r²SCAN run on amorphous InGaZnO4 (cooled at 3 K/ps), Zn atom (bonded to 5 O; 3.17 Å from the defect) at an O vacancy (charge +2; the missing O was bonded to 2 In, 1 Ga and 1 Zn; nearest metals Zn at 2.0 Å, In at 2.4 Å, Ga at 2.6 Å, In at 2.8 Å and Zn at 3.2 Å) (remark: such values missed their lab check; a learned potential made the glass) finished: ⁶⁷Zn quadrupolar coupling constant C_Q = -19.0 MHz, quadrupole asymmetry parameter η = 0.59